We ran HSE06 on r2SCAN geometries on an O atom (of a hydroxyl; neighbours Zn at 2.03 Å (which has 5 O), In at 2.14 Å (3 O); H at 0.977 Å; 0.98 Å from the defect) at interstitial H (charge -1; as a hydroxyl; nearest metals Zn at 2.5 Å, Ga at 2.5 Å, In at 2.6 Å, In at 2.7 Å and Zn at 3.0 Å) in low-density a-InGaZnO4 (ρ = 5.24 g/cm³) (remark: such values missed their lab check; a learned potential made the glass; metals trap two of the electrons, and in HSE06 such forms are almost never as stable as charge +1; includes a lasting rearrangement of the glass) and found that its quadrupole coupling C_Q of ¹⁷O is -6.12 MHz and its field-gradient asymmetry η is 0.28.